We ran PET-MAD-S 1.6+D3(BJ) (machine-learned potential) on In5Ga3Te2Se4S2 in Pm and found that its arithmetic mean of the Voigt and Reuss shear moduli is 15.32 GPa, its Young's modulus (Voigt–Reuss–Hill average) is 39.16 GPa, its ω_max(Γ) of the simulation cell is 295.4 cm-1, its E_mix (ref. Ga4TeSe2S and In4TeSe2S, both P2/m) is 11.99 meV per atom and its polycrystalline Poisson's ratio ν (Hill average) is 0.278.

We ran PET-MAD-S 1.6 (machine-learned potential) on Zr2TiNbN4 in P-6m2 and found that its arithmetic mean of the Voigt and Reuss shear moduli is 178.1 GPa, its Young's modulus (Voigt–Reuss–Hill average) is 428.4 GPa, its C11 is 488.1 GPa, its C12 is 122.5 GPa, its C13 is 92.33 GPa and its C33 is 573.0 GPa.

When Hg4SSe3 in Amm2 is calculated with MACE-MPA-0 (machine-learned potential), the arithmetic mean of the Voigt and Reuss shear moduli is 12.71 GPa, the Young's modulus (Voigt–Reuss–Hill average) is 34.58 GPa, the polycrystalline Poisson's ratio ν (Hill average) is 0.361, the isotropic aggregate VP is 2.808 km s⁻¹, the transverse wave speed cT in a polycrystalline solid is 1.311 km s⁻¹ and the elastic-constant Debye temperature TD is 141.3 K.

We ran SevenNet-l3i5 (machine-learned potential) on In2SnGeTe4 in P2/m and found that its arithmetic mean of the Voigt and Reuss shear moduli is 19.69 GPa, its Young's modulus (Voigt–Reuss–Hill average) is 50.58 GPa and its polycrystalline Poisson's ratio ν (Hill average) is 0.284.

When Hg3S2Se in Cmc21 is calculated with PET-MAD-S 1.6 (machine-learned potential), the arithmetic mean of the Voigt and Reuss shear moduli is 13.03 GPa, the Young's modulus (Voigt–Reuss–Hill average) is 36.04 GPa, the polycrystalline Poisson's ratio ν (Hill average) is 0.383, the isotropic aggregate VP is 3.020 km s⁻¹, the transverse wave speed cT in a polycrystalline solid is 1.314 km s⁻¹ and the elastic-constant Debye temperature TD is 146.7 K.

When Mg6STe3Se2 in C2/m is calculated with PET-OMat-S (machine-learned potential), the arithmetic mean of the Voigt and Reuss shear moduli is 33.77 GPa, the Young's modulus (Voigt–Reuss–Hill average) is 83.30 GPa, the ω_max(Γ) of the simulation cell is 304.7 cm-1, the E_mix (ref. Mg6SSe5 and Mg6STe5, both C2/m) is 17.68 meV per atom, the polycrystalline Poisson's ratio ν (Hill average) is 0.233 and the isotropic aggregate VP is 4.772 km s⁻¹.

When SrPbGe in Pnma is calculated with MACE-MPA-0 (machine-learned potential), the arithmetic mean of the Voigt and Reuss shear moduli is 10.29 GPa, the Young's modulus (Voigt–Reuss–Hill average) is 28.17 GPa, the ω_max(Γ) of the simulation cell is 119.0 cm-1, the polycrystalline Poisson's ratio ν (Hill average) is 0.369, the isotropic aggregate VP is 2.699 km s⁻¹ and the transverse wave speed cT in a polycrystalline solid is 1.230 km s⁻¹.

We ran EAM (force field) on TaAg5Pt3 in Imm2 and found that its arithmetic mean of the Voigt and Reuss shear moduli is 28.03 GPa, its Young's modulus (Voigt–Reuss–Hill average) is 77.79 GPa, its ω_max(Γ) of the simulation cell is 178.9 cm-1, its polycrystalline Poisson's ratio ν (Hill average) is 0.388, its isotropic aggregate VP is 3.197 km s⁻¹ and its transverse wave speed cT in a polycrystalline solid is 1.369 km s⁻¹.

We ran PET-OMAD-S (machine-learned potential) on V8Ga2PbSi in I4/mmm and found that its arithmetic mean of the Voigt and Reuss shear moduli is 61.57 GPa, its Young's modulus (Voigt–Reuss–Hill average) is 163.7 GPa, its ω_max(Γ) of the simulation cell is 320.6 cm-1, its polycrystalline Poisson's ratio ν (Hill average) is 0.329, its isotropic aggregate VP is 5.593 km s⁻¹ and its transverse wave speed cT in a polycrystalline solid is 2.823 km s⁻¹.

We ran DFT-PBEsol on Cs2MgBr3Cl in Immm and found that its arithmetic mean of the Voigt and Reuss shear moduli is 7.93 GPa, its Young's modulus (Voigt–Reuss–Hill average) is 20.79 GPa, its ω_max(Γ) of the simulation cell is 225.8 cm-1, its E_mix (ref. Cs2MgCl4 and Cs2MgBr4, both I4/mmm) is -4.359 meV per atom, its polycrystalline Poisson's ratio ν (Hill average) is 0.311 and its isotropic aggregate VP is 2.713 km s⁻¹.

We ran DFT-r2SCAN on KC2N2Br in C2/m and found that its arithmetic mean of the Voigt and Reuss shear moduli is 4.19 GPa, its Young's modulus (Voigt–Reuss–Hill average) is 11.34 GPa, its polycrystalline Poisson's ratio ν (Hill average) is 0.353, its isotropic aggregate VP is 3.021 km s⁻¹, its transverse wave speed cT in a polycrystalline solid is 1.439 km s⁻¹ and its elastic-constant Debye temperature TD is 168.5 K.

We ran PET-OMat-S (machine-learned potential) on Pt3Au2 in R-3m and found that its arithmetic mean of the Voigt and Reuss shear moduli is 37.53 GPa, its Young's modulus (Voigt–Reuss–Hill average) is 105.7 GPa, its C11 is 274.8 GPa, its C12 is 164.3 GPa, its C13 is 150.9 GPa and its C33 is 260.8 GPa.

We ran EAM (force field) on Ni7Cu2 in P-31m and found that its arithmetic mean of the Voigt and Reuss shear moduli is 75.69 GPa, its Young's modulus (Voigt–Reuss–Hill average) is 198.8 GPa, its C11 is 305.4 GPa, its C12 is 127.5 GPa, its C13 is 102.6 GPa and its C33 is 323.1 GPa.

When Sr2ZnHg2Al in P-6m2 is calculated with PET-MAD-S 1.6 (machine-learned potential), the arithmetic mean of the Voigt and Reuss shear moduli is 19.01 GPa, the Young's modulus (Voigt–Reuss–Hill average) is 48.81 GPa, the C11 is 82.43 GPa, the C12 is 31.99 GPa, the C13 is 29.66 GPa and the C33 is 33.44 GPa.

When KMgSbCl6 in P312 is calculated with DFT-r2SCAN, the arithmetic mean of the Voigt and Reuss shear moduli is 6.88 GPa, the Young's modulus (Voigt–Reuss–Hill average) is 18.21 GPa, the C11 is 36.66 GPa, the C12 is 21.86 GPa, the C13 is 11.73 GPa and the C33 is 15.02 GPa.

When Sc8Te3S in I4mm is calculated with PET-MAD-S 1.6 (machine-learned potential), the arithmetic mean of the Voigt and Reuss shear moduli is 25.83 GPa, the Young's modulus (Voigt–Reuss–Hill average) is 64.88 GPa, the ω_max(Γ) of the simulation cell is 302.1 cm-1, the polycrystalline Poisson's ratio ν (Hill average) is 0.256, the isotropic aggregate VP is 4.275 km s⁻¹ and the transverse wave speed cT in a polycrystalline solid is 2.449 km s⁻¹.

When Cs4BeP2 in R-3m is calculated with PET-OMAD-S (machine-learned potential), the arithmetic mean of the Voigt and Reuss shear moduli is 6.92 GPa, the Young's modulus (Voigt–Reuss–Hill average) is 18.12 GPa, the C11 is 26.19 GPa, the C12 is 12.65 GPa, the C13 is 7.67 GPa and the C33 is 33.93 GPa.

We ran PET-OMat-S (machine-learned potential) on HoFe3BC in P63/mmc and found that its arithmetic mean of the Voigt and Reuss shear moduli is 113.2 GPa, its Young's modulus (Voigt–Reuss–Hill average) is 289.5 GPa, its ω_max(Γ) of the simulation cell is 672.4 cm-1, its E_mix (ref. HoFe3B2 and HoFe3C2, both P6/mmm) is 16.84 meV per atom, its polycrystalline Poisson's ratio ν (Hill average) is 0.279 and its isotropic aggregate VP is 6.299 km s⁻¹.

We ran rigid-ion Morse (force field) on Ba2Sn3O8 in C2/m and found that its arithmetic mean of the Voigt and Reuss shear moduli is 33.96 GPa, its Young's modulus (Voigt–Reuss–Hill average) is 90.43 GPa, its polycrystalline Poisson's ratio ν (Hill average) is 0.331, its isotropic aggregate VP is 4.766 km s⁻¹, its transverse wave speed cT in a polycrystalline solid is 2.394 km s⁻¹ and its elastic-constant Debye temperature TD is 314.9 K.

When Mo3W in Fm-3m is calculated with DFT-PBEsol, the arithmetic mean of the Voigt and Reuss shear moduli is 131.1 GPa, the Young's modulus (Voigt–Reuss–Hill average) is 341.8 GPa, the mixing energy relative to Mo and W in the Im-3m structure is -3.908 meV per atom, the polycrystalline Poisson's ratio ν (Hill average) is 0.303, the isotropic aggregate VP is 6.049 km s⁻¹ and the transverse wave speed cT in a polycrystalline solid is 3.213 km s⁻¹.

We ran MACE-MPA-0 (machine-learned potential) on Ca4Pt3 in R-3m and found that its arithmetic mean of the Voigt and Reuss shear moduli is 26.80 GPa, its Young's modulus (Voigt–Reuss–Hill average) is 69.46 GPa, its C11 is 91.24 GPa, its C12 is 41.30 GPa, its C13 is 38.88 GPa and its C33 is 89.58 GPa.

When Pt2AgCu4 in R3m is calculated with EAM (force field), the arithmetic mean of the Voigt and Reuss shear moduli is 39.70 GPa, the Young's modulus (Voigt–Reuss–Hill average) is 108.9 GPa, the C11 is 226.6 GPa, the C12 is 125.0 GPa, the C13 is 91.48 GPa and the C33 is 206.5 GPa.

We ran PET-OMat-S (machine-learned potential) on YCo2AlC in Cmcm and found that its arithmetic mean of the Voigt and Reuss shear moduli is 70.15 GPa, its Young's modulus (Voigt–Reuss–Hill average) is 180.1 GPa, its polycrystalline Poisson's ratio ν (Hill average) is 0.284, its isotropic aggregate VP is 6.274 km s⁻¹, its transverse wave speed cT in a polycrystalline solid is 3.446 km s⁻¹ and its elastic-constant Debye temperature TD is 476.6 K.

We ran SevenNet-0 (machine-learned potential) on CsSrCaO6I in R3 and found that its arithmetic mean of the Voigt and Reuss shear moduli is 26.44 GPa, its Young's modulus (Voigt–Reuss–Hill average) is 69.73 GPa, its C11 is 107.5 GPa, its C12 is 52.24 GPa, its C13 is 40.40 GPa and its C33 is 97.89 GPa.

When Mg6STe5 in C2/m is calculated with DFT-PBEsol, the arithmetic mean of the Voigt and Reuss shear moduli is 34.88 GPa, the Young's modulus (Voigt–Reuss–Hill average) is 85.77 GPa, the ω_max(Γ) of the simulation cell is 295.5 cm-1, the polycrystalline Poisson's ratio ν (Hill average) is 0.230, the isotropic aggregate VP is 4.625 km s⁻¹ and the transverse wave speed cT in a polycrystalline solid is 2.741 km s⁻¹.

When CsKSe in P4/nmm is calculated with DFT-r2SCAN, the arithmetic mean of the Voigt and Reuss shear moduli is 6.72 GPa, the Young's modulus (Voigt–Reuss–Hill average) is 17.65 GPa, the C11 is 26.82 GPa, the C12 is 5.98 GPa, the C13 is 12.92 GPa and the C33 is 26.18 GPa.

When γ-H4NBr in P4/nmm is calculated with PET-MAD-S 1.6+D3(BJ) (machine-learned potential), the arithmetic mean of the Voigt and Reuss shear moduli is 14.24 GPa, the Young's modulus (Voigt–Reuss–Hill average) is 33.74 GPa, the C11 is 36.39 GPa, the C12 is 9.95 GPa, the C13 is 8.18 GPa and the C33 is 35.32 GPa.

When PbSbO2Cl in Cmcm is calculated with DFT-r2SCAN, the arithmetic mean of the Voigt and Reuss shear moduli is 26.40 GPa, the Young's modulus (Voigt–Reuss–Hill average) is 68.49 GPa, the polycrystalline Poisson's ratio ν (Hill average) is 0.297, the isotropic aggregate VP is 3.632 km s⁻¹, the transverse wave speed cT in a polycrystalline solid is 1.951 km s⁻¹ and the elastic-constant Debye temperature TD is 243.1 K.

When LaYGeSe in R3m is calculated with PET-MAD-S 1.6 (machine-learned potential), the arithmetic mean of the Voigt and Reuss shear moduli is 35.77 GPa, the Young's modulus (Voigt–Reuss–Hill average) is 88.93 GPa, the C11 is 101.3 GPa, the C12 is 28.97 GPa, the C13 is 39.79 GPa and the C33 is 99.94 GPa.

When Mg3SSe2 in Cc is calculated with MACE-MPA-0 (machine-learned potential), the arithmetic mean of the Voigt and Reuss shear moduli is 18.02 GPa, the Young's modulus (Voigt–Reuss–Hill average) is 48.32 GPa, the polycrystalline Poisson's ratio ν (Hill average) is 0.341, the isotropic aggregate VP is 5.146 km s⁻¹, the transverse wave speed cT in a polycrystalline solid is 2.531 km s⁻¹ and the elastic-constant Debye temperature TD is 286.1 K.

We ran EAM (force field) on W2CoPt5 in Amm2 and found that its arithmetic mean of the Voigt and Reuss shear moduli is 39.97 GPa, its Young's modulus (Voigt–Reuss–Hill average) is 113.3 GPa, its ω_max(Γ) of the simulation cell is 193.3 cm-1, its E_mix (ref. WCo3 and WPt3, both P63/mmc) is -38.65 meV per atom, its polycrystalline Poisson's ratio ν (Hill average) is 0.418 and its isotropic aggregate VP is 3.862 km s⁻¹.

We ran B3LYP on RbAuO in I4/mmm and found that its arithmetic mean of the Voigt and Reuss shear moduli is 10.86 GPa, its Young's modulus (Voigt–Reuss–Hill average) is 28.58 GPa, its C11 is 47.82 GPa, its C12 is 19.45 GPa, its C13 is 14.36 GPa and its C33 is 42.43 GPa.